Calculated properties

We ran r2SCAN molecular dynamics on the recoil ejection of Hf from the surface of monoclinic HfO2(001), bare and reconstructed (kick 50° from the outward normal at a random open azimuth to the Hf atom, which has 5 Hf-O bonds to the surface and lies 0.92 Å below the highest atom, 1.06 nm² cell at 0 K, one trajectory after a recoil of 41.04 eV, the departing fragment being the kicked atoms with any ligands that hung on them, less any that have broken away) (remark: may be off, as the trajectory didn't conserve energy well) and found that its inward force on the departing fragment at 113.46 fs is 2.55 eV/Å, its inward force on the departing fragment at 140.83 fs is 2.86 eV/Å, its inward force on the departing fragment at 188.01 fs is -3.59 eV/Å and its inward force on the departing fragment at 240.77 fs is 4.36 eV/Å.